Q: What does r²SCAN+rVV10 give for a nonpolar o-phase (Pbcn) ZrO2 (001) film with 6 layers of metal ions and vacuum on both sides (indexed on a 5.0 × 5.6 × 5.2 Å cell, with 1 H2O taken up on each face per 28 Å² cell) (remark: not checked against measurements; the Pbcn crystal isn't quite a minimum; it may have no barrier to the lower form; only metastable)?
A: The average M–OH bond length for surface OH coordinated to 1 cation is 2.05 Å and the average net charge from Bader analysis of surface OH coordinated to 1 metal center is -0.69 e.